DFT results

crystal & symmetry & system & method & remark & quadrupole coupling eQVzz/h of ⁴⁷Ti [MHz] \\
\hline
anatase titanium dioxide & I4_1/amd, #141 & Ti-site Cu (Cu_Ti), charge -1, spin 1, about D2d symmetry, nucleus: Ti with 6 O at 1.87 to 1.98 Å, 3.74 Å from the atom with the most spin, mean of 4 alike & r²SCAN on HSE06 geometries & not checked against measurements & -9.21 \\